Formula  Symmetry  System  Theory  Result  observed
hexagonal calcium sulfite (CaSO₃)  P6₃  -  r2SCAN  E_form -2.34 eV per atom  CaSO3 (phase not stated): formation enthalpy -1156 kJ/mol (298 K)
purple plague (AuAl2)  Fm-3m  -  PBEsol  shear modulus 39 GPa; elastic modulus 105 GPa  -
orthorhombic WTaNaS₄  Pmmn  element: Na, temperature: 600, vacancies: 2  PET-MAD corrected by r2SCAN, by classical dynamics  base-10 logarithm of the sodium tracer diffusivity D* (or its upper bound) at 600 K and 2% vacancies on the Na sublattice, by MD using a DFT-corrected machine-learning potential -5.25 cm²/s; base-10 logarithm of the partial ionic conductivity of sodium at 600 K with 2% of Na sites unoccupied (value or upper bound) -0.64 log₁₀ of S/cm; Ea for Na diffusion (2% Na-site vacancies, DFT-corrected MLIP-MD) 0.25 eV  -
tetragonal TiSrBaO₄  P4/nmm  -  r2SCAN  calculated density 5.53 g/cc; energy above the convex hull of competing phases 13 meV/atom; cohesive energy per atom 6.13 eV per atom  -
rhombohedral Ir₂Ca₃  R3̄  (101̄0) surface plane  r2SCAN  surface energy per unit area 0.78 J m⁻²  -
LiAlC  Pnma  -  r2SCAN+rVV10  shear modulus 131 GPa; elastic modulus 291 GPa  -
triclinic ThSr₂₃PoTe₇O₄₈  P1̄  -  r2SCANh  cell volume per atom 15.0 Å^3/atom  -
rhombohedral Sn₃Zn₄Ag₄O₁₂  R3m  elements: metals  HSE06  formation energy E_f of the most favorable swap defect between two different elements 1.81 eV  -
monoclinic CrAl₂Se₄  C2/m  -  r2SCAN+rVV10  E_form -0.88 eV per atom  -
hexagonal Al₃IrZr₂  P6₃/mmc  -  r2SCAN, from the Fermi surface  average unscreened plasma frequency 3.10 eV  -
Li2Cr2O7  Pnma  -  r2SCAN+rVV10  bulk modulus 14 GPa  -
tetragonal LaCaN₃  P4/nmm  (1 1 0) surface plane  r2SCAN  surface energy per unit area 0.53 J m⁻²  -
orthorhombic TlFeCo₂  Cmcm  -  r2SCAN  theoretical E_gap 0.00 eV  -
orthorhombic BaB₄N₅H  Pnma  -  PBEsol  cell volume per atom 12.8 Å^3/atom  -
Ti28Au12Si2C21  P-1  (001) surface  the study of adsorption in HSE06+D4 (starting from r2SCAN's structures)  E_ads(H) from HSE06+D4 -0.45 eV; E_ads(Cl) from HSE06+D4 -1.25 eV; E_ads(H) − E_ads(Cl) (HSE06+D4) 0.80 eV  -
hexagonal Sn₂Sc  P6₂22  (101̄0) surface plane  r2SCAN  work function 3.71 eV  -